Formula, Space group, Case, Functional, Electron affinity [eV], experiment
wurtzite GaAs(112̄0) surface, -, 6.1 Å film, PBE+D3(BJ), 4.42, GaAs (F-43m): electron affinity 4.05 eV
zinc-blende CdS(110) surface, F4̄3m, 12.6 Å film, vdW-DF-cx, 4.68, CdS (P63mc): electron affinity 4.5 eV